First-principles data

F at the Σ7 (21-30)[0001] symmetric tilt grain boundary in hcp Ru, substituting on the most compressed Ru site, one solute atom per 0.61 nm² / r2SCAN meta-GGA (remark: this method missed its lab check; the solute relaxes over 1 Å off that site) / solute segregation energy, referenced to a substitutional site in bulk Ru (negative values favour segregation) -2.05 eV